Calculated properties

ordered ZnGa1.5In0.5O4 (#166) | LDA (remark: doubtful) | hole mass (harmonic mean over directions) 2.513 m_e
NaGeO6I (#149) | MS0 (remark: doubtful) | hole mass (harmonic mean over directions) 5.162 m_e
ordered Cd0.25Mg0.75O (#115) | PBEsol+SOC (remark: doubtful) | hole mass (harmonic mean over directions) 1.208 m_e
Li2PbGeTe4 (#121) | mBJ | hole mass (harmonic mean over directions) 0.500 m_e
BaSrB2O5 (#1) | r2SCAN (remark: doubtful) | hole mass (harmonic mean over directions) 3.854 m_e
Pb4CdTe5 (#87) | r2SCAN (remark: doubtful: the gap is so narrow that the bands may be inverted) | hole mass (harmonic mean over directions) 0.215 m_e
Cd2Si2AsP3 (C2) | mTASK | hole mass (harmonic mean over directions) 0.311 m_e
BaCaCdTe3 (#63) | TASK | hole mass (harmonic mean over directions) 0.472 m_e
KLiSeO4 (F-43m) | LAK (remark: doubtful) | hole mass (harmonic mean over directions) 2.229 m_e
BaMg2SbBi (#156) | TM | hole mass (harmonic mean over directions) 0.203 m_e
YScInN3 (#107) | HLE17 | hole mass (harmonic mean over directions) 0.428 m_e
Al2AsSbO8 (#65) | LDA | hole mass (harmonic mean over directions) 1.263 m_e | shear modulus (Hill average) 141.4 GPa | Young's modulus (Hill average) 353.0 GPa | Poisson's ratio (Hill average) 0.248 | longitudinal speed of sound in a polycrystal 8.693 km/s
In2AlP2As (I-4m2) | SG4 | hole mass (harmonic mean over directions) 0.165 m_e | shear modulus (Hill average) 32.21 GPa | Young's modulus (Hill average) 83.81 GPa | elastic constant C11 122.3 GPa | elastic constant C12 34.57 GPa
ordered Ba0.5Sr0.25Ca0.25CO3 (#6) | r2SCAN+rVV10 (remark: doubtful) | hole mass (harmonic mean over directions) 2.654 m_e
Cs2Ac2Se3S (Pm) | r2SCAN (remark: doubtful) | hole mass (harmonic mean over directions) 0.732 m_e
ZrTiN2O (#12) | PBEsol | hole mass (harmonic mean over directions) 0.344 m_e | shear modulus (Hill average) 98.02 GPa | Young's modulus (Hill average) 251.3 GPa | highest zone-centre vibration of the computed cell 664.9 cm⁻¹ | Poisson's ratio (Hill average) 0.282 | longitudinal speed of sound in a polycrystal 7.973 km/s
TaSbV2O10 (#38) | LDA+U | hole mass (harmonic mean over directions) 1.750 m_e
As2SSe2 (#12) | rVV10 | hole mass (harmonic mean over directions) 0.429 m_e | shear modulus (Hill average) 20.06 GPa | Young's modulus (Hill average) 48.91 GPa | Poisson's ratio (Hill average) 0.219
GaBi3Se3Te3 (Pm) | r2SCAN+rVV10 | hole mass (harmonic mean over directions) 0.283 m_e
Y2BiSbO8 (#65) | r2SCAN | hole mass (harmonic mean over directions) 2.045 m_e | shear modulus (Hill average) 72.53 GPa | Young's modulus (Hill average) 189.2 GPa | Poisson's ratio (Hill average) 0.304 | longitudinal speed of sound in a polycrystal 6.364 km/s | transverse speed of sound in a polycrystal 3.378 km/s
HfPbGe2O8 (#47) | AM05 | hole mass (harmonic mean over directions) 1.574 m_e
NaBaLaCl6 (#143) | WC (remark: doubtful) | hole mass (harmonic mean over directions) 1.028 m_e
CuAgCdSiSe2Te2 (P1) | r2SCAN | hole mass (harmonic mean over directions) 0.266 m_e | highest zone-centre vibration of the computed cell 382.4 cm⁻¹ | energy of mixing from Cu2CdSiSe2Te2 and Ag2CdSiSe2Te2 in the C2 structure 1.383 meV/atom
NaTaF6 (P42/mcm) | vdW-DF | hole mass (harmonic mean over directions) 4.553 m_e